## Ca<sub>2</sub>N<sub>2</sub>At (C2/c, #15)
HSE06 results
calculated bandgap: 0.91 eV

## Fe6Ni5Zn (Cmmm)
HSE06 results
calculated bandgap: 0.00 eV